Computed values

| Compound | Symmetry | System | Theory | Remark | Result |
|---|---|---|---|---|---|
| gaseous Ti(NH2)2(NMe2) | - | name: diamido(dimethylamido)titanium | binary-encounter-Bethe (BEB) theory on Hartree-Fock orbitals with an ωB97M-V threshold | not checked against measurements; Hartree-Fock's electronic state may differ from DFT's | Maxwellian electron-impact ionization rate coefficient at Te = 2 eV 9.6e-16 m³/s; Maxwellian electron-impact ionization rate coefficient at Te = 3 eV 5.1e-15 m³/s; Maxwellian electron-impact ionization rate coefficient at Te = 5 eV 2.6e-14 m³/s; Maxwellian electron-impact ionization rate coefficient at Te = 10 eV 1.2e-13 m³/s |
| wurtzite GaN with 4.17% Sr and 4.17% Ti on the cation sublattice | - | cell and ions relaxed to zero stress, one Ga44Sr2Ti2N48 SQS cell, single ferroelectric domain | GGA-PBEsol | the same calculation in r2SCAN+rVV10 missed its lab check | d33 piezoelectric coefficient 3.5 pm/V; d31 piezoelectric coefficient -1.7 pm/V; d15 piezoelectric coefficient -3.6 pm/V; d33,f with in-plane substrate clamping, along c 2.44 pm/V |
| MgO(100) (clean surface) | - | etch step Br2(g) → Br (on 1 Mg) + Br (on 1 O) (Br2 breaking its Br-Br bond), in-plane cell area of 1.41 nm² | r2SCAN+rVV10 | not checked against measurements | Ea (from the adsorbed state) 1.06 eV; saddle-point energy relative to the separated-reactant asymptote 0.17 eV; overall activation energy (maximum energy increase from any state to any subsequent state) 1.06 eV |
| gaseous Mo(acac)3 | - | acac: acetylacetonato | PBE0-D3(BJ) | - | r(Mo-O) between the central atom and the ligand 2.068 Å; IAO net atomic charge on the central molybdenum atom 1.44 e; net Bader charge on the Mo center 2.11 e |
| t-Hf0.5Zr0.5O2 (101) slab in vacuum (P42/nmc, 8 cation layers) | - | indexed on a 3.6 × 3.6 × 5.2 Å cell, Hf and Zr in alternate planes, in-plane lattice relaxed, with areas as cut, bare | one-shot HSE06 on r2SCAN+rVV10 orbitals and geometries | not checked against measurements; the k-mesh can miss a band edge | E_vac − E_CBM(bulk) at the surface with the higher vacuum level 2.51 eV; electron affinity measured from the bulk EC to the lower of the two surface vacuum levels 2.26 eV |
| OH-terminated α-cristobalite SiO2(101), 4.9 single SiOH/nm² | - | reaction La-O-H* + Hf(NMe2)4 → La-O-Hf(NMe2)3* + HNMe2 (next cycle's ligand exchange; following O-H* + LaCp3 → O-La(C5H5)2* + CpH and then O-La(C5H5)2* + H2O → O-La(C5H5)(OH)* + CpH and then O-La(C5H5)(OH)* + H2O → O-La(OH)2* + CpH; the grafted La is bonded to two O and two OH of the surface), surface supercell of 1.63 nm² | RPBE//r2SCAN+rVV10 | r2SCAN+rVV10 missed its lab check on barriers; a barrierless path may exist; a lower path may exist; other bonds change too | Ea from the adsorbed state 0.53 eV |
| bare Cu(111) | - | reaction PhSH → SH* + C6H5* (PhSH = benzenethiol), 0.88 nm² cell | r2SCAN+rVV10 | - | Bader net atomic charge of the reacting S at the saddle point -0.15 e; Bader net atomic charge of the reacting C at the saddle point -0.22 e |
| the gas-phase ion-pair formation e⁻ + Ir(Me-amd)(CO) → Ir(CO)⁺ + Me-amd⁻ + e⁻ | - | Me-amd: N,N'-dimethylacetamidinato | ωB97M-V//ωB97X-D3(BJ) | not checked against measurements; far from the other functionals | 0 K thermochemical limit for the reaction 10.17 eV |
| reaction Al(C2H5)* → Al* + C2H5* on Al-terminated RuAl(100) | - | - | harmonic transition-state theory on RPBE//rev-vdW-DF2 | - | log10(kf/s⁻¹) at 200 °C 10.3; log10(kf/s⁻¹) at 300 °C 10.6; log10(kf/s⁻¹) at 400 °C 10.9; log10 of the reverse rate coefficient in s⁻¹ per surface site at 300 °C, for unit coverages of the reacting species 7.8 |
| rutile TiO2 with 1 Ta for Ti and 1 N for O in 8 formula units | - | lowest arrangement found, stress-free, space group Cm, the ideal rutile cell's axes a ≤ b | GGA-PBEsol | not checked against measurements; the cell is polar, so this may be a frozen ferroelectric's response; undoped rutile TiO2 comes out much too soft; includes local shifts around the defects | point-charge polarization with formal ionic charges 4.4 μC/cm2 |
| the aqueous cleavage of the Si-N bond of SiF3-NHSi(OH)3 (a cluster model of silicon nitride) by OH⁻ | - | 3 further explicit waters, etchant at 1 mol/L, associative path | LC-ωPBE-D3(BJ)/SMD//B3LYP-D4 | this method missed its lab check | free energy of the pre-reaction complex with respect to the isolated reactants at 25 °C -17.2 kJ/mol; activation free energy ΔG‡ from the isolated reactants to TS1 at 25 °C (H transfer with formation of the Si-O bond) -1.2 kJ/mol; G(first intermediate, adduct) − G(separated reactants) at 25 °C -77.8 kJ/mol; Gibbs energy of the Si–O bond-forming transition state (TS2) at 25 °C measured from the reactants at infinite separation -20.4 kJ/mol; G_rel of intermediate 2 (adduct, 25 °C, reference: reactants at infinite separation) -23.8 kJ/mol; ΔG(TS3, 2 H transfers) vs. separated reactants at 25 °C -16.4 kJ/mol |
| CuO(g) + e⁻ → Cu(g) + O⁻(g) | - | - | PBE0-D3(BJ)//ωB97X-D3(BJ) | not checked against measurements | 0 K thermochemical limit for the reaction 1.33 eV |
| Al3Ti | I4/mmm | free-standing 0.44 nm thick (101) film, D022 structure, 5 atomic layers, both faces Al-terminated and cut 0.87 Å above the next Al layer, 300 K, current along [010] | r²SCAN | not checked against measurements; magnetic here, unlike the bulk, perhaps spuriously; functionals differ widely on its moments | width-normalised ballistic conductance for a chemical potential shift of -0.2 eV 3.17 G₀/nm; width-normalised ballistic conductance for a chemical potential shift of -0.1 eV 2.87 G₀/nm; width-normalised ballistic conductance for a chemical potential shift of +0.1 eV 2.85 G₀/nm; width-normalised ballistic conductance for a chemical potential shift of +0.2 eV 3.82 G₀/nm |
| gaseous GaMe(NH2)2⁻ | - | doublet, anion of: diamido(methyl)gallium | ωB97X-D3(BJ) | the ion is at best metastable | energy of zero-point vibrations 2.305 eV |
| gas-phase reaction MoCl5(NH3) → MoCl5 + NH3 | - | - | a collision-limit estimate on r2SCAN-D4//PBE0-D3(BJ) | not checked against measurements | log10 k∞ (s⁻¹), upper bound, 200 °C 6.8; log10 k∞ (s⁻¹), upper bound, 300 °C 8.8; log10 k∞ (s⁻¹), upper bound, 400 °C 10.1 |
| the reaction CHOH* → CH* + OH* on Al-terminated γ-TiAl(110) | - | - | harmonic transition-state theory on r2SCAN+rVV10//rev-vdW-DF2 | the same calculation in rev-vdW-DF2 missed its lab check on barriers; the slab's lower magnetic state isn't used | log10(kf/s⁻¹) at 200 °C 12.7; log10(kf/s⁻¹) at 300 °C 12.8; log10(kf/s⁻¹) at 400 °C 12.8; log10 of the reverse rate coefficient in s⁻¹ per surface site at 300 °C, for unit coverages of the reacting species -7.5 |
| the gas-phase ion-pair formation e⁻ + OsF4 → OsF3⁺ + F⁻ + e⁻ | - | - | r2SCAN-D4//ωB97X-D3(BJ) | not checked against measurements; a ground state's spin is unsure | 0 K thermochemical limit for the reaction 10.69 eV |
| gas-phase dissociative ionization e⁻ + Mo(tBu)Cl5 → Mo(tBu)Cl4⁺ (as loosely held pieces) + Cl + 2 e⁻ | - | - | B2GP-PLYP-D3(BJ)//ωB97X-D3(BJ) | not checked against measurements; the neutral has a lower form | 0 K thermochemical limit for the reaction 8.84 eV |
| clean W(110) | - | N atom (bonded to H and 2 Si, and to W of the surface) of intact adsorbed SiMe3(NHSiMe3), θ = 0.88 nm⁻² | PBEsol ΔSCF on r2SCAN+rVV10 geometries | not checked against measurements; at best metastable, as a reacted form is lower | core-level N 1s binding-energy shift (relative to N bonded to H and 2 Si in gaseous SiMe3(NHSiMe3), after adding the adsorbate-free surface's work function) 0.28 eV |
| gas-phase ion-pair formation e⁻ + IrCp(C2H4)2 → Ir(C2H4)2⁺ + Cp⁻ + e⁻ | - | - | r2SCAN-D4//ωB97X-D3(BJ) | not checked against measurements; a ground state's spin is unsure | 0 K thermochemical limit for the reaction 9.35 eV |
| elementary step Al(CH3)2ClF* → Al(CH3)ClF* + CH3* on IrAl(110) with mixed Al/Ir termination | - | - | RPBE//rev-vdW-DF2 | the saddle has no imaginary mode on a rigid slab; the barrier may be too low, as DFT didn't follow the whole path; the top lies below the separated reactants or products | activation energy from the adsorbed reactant -0.01 eV |
| (100) surface of β-ZrF4 | - | reaction ZrI* + F* + HI(g) → ZrI2* + HF(g) at a top Zr atom (originally bonded to 6 F), cell area 1.54 nm² | RPBE//r2SCAN+rVV10 | not checked against measurements | reaction energy of the ligand's uptake 1.03 eV |
| gas-phase dissociation AlMe2(SH)⁻ → AlMe(SH)⁻ + CH3 | - | - | ωB97M-V//ωB97X-D3(BJ) | not checked against measurements | D(0 K) 2.19 eV |
| interstitial H near the interface of nitrided SiO2 on 4H-SiC(11-20) | - | 3.8 Å into the 4H-SiC from interface 2, bonded to 1 C + 1 Si at charge +1, bonded to 3 Si at charge -1, Fermi level at the VBM of 4H-SiC, against H2 molecules | r²SCAN | one site in one model; not checked against measurements | defect formation energy in charge state +1 0.98 eV; defect formation energy in charge state 0 2.97 eV; defect formation energy in charge state -1 3.77 eV |